Computed values

Q: What does HSE06 on r2SCAN+rVV10 geometries give for a free-standing (110) film of 2 cation layers cut from polar orthorhombic (Pmn21) HfO2 (indexed on a 3.4 × 5.1 × 3.8 Å cell, bare) (remark: not checked against measurements)?
A: The specific surface energy (mean of both faces) is 1.3 J/m2, the relative energy with the bulk monoclinic (P21/c) phase set to zero is 1055.3 meV per cation, the polymorph energy of the bulk from which the slab was cut, measured from the monoclinic (P21/c) bulk is 135.6 meV per cation and the magnitude of the vacuum potential step across the slab is 0.00 eV.

Q: What does PBEsol on r2SCAN+rVV10 geometries give for an unsupported 10-cation-layer (111) slab cleaved from ferroelectric o-ZrO₂ (Pca21) (polar axis c, with 1 × (OH⁻ added on the positive face and H⁺ added on the negative face) per 46 Å² cell) (remark: not checked against measurements)?
A: The specific surface energy (mean of both faces, relative to the crystal and free H2O at 0 K) is 0.9 J/m2, the relative energy (references: bulk monoclinic P21/c and free H₂O, 0 K) is 185.1 meV per cation, the polymorph energy of the bulk from which the slab was cut, measured from the monoclinic (P21/c) bulk is 52.3 meV per cation and the total-energy change per pair of compensating surface charges, relative to the bare film, with H₂O consumed (negative if favored) is -2.895 eV.

Q: What does PBEsol on r2SCAN+rVV10 geometries give for a freestanding (100)-oriented tetragonal Hf₀.₅Zr₀.₅O₂ (P42/nmc) thin film with a thickness of 8 cation layers (indexed on a 3.6 × 3.6 × 5.2 Å cell, Hf and Zr in alternate planes, with 5 H2O taken up on each face per 37 Å² cell) (remark: the same calculation in r2SCAN+rVV10 missed its lab check)?
A: The specific surface energy (mean of both faces, relative to the crystal and free H2O at 0 K) is -0.9 J/m2.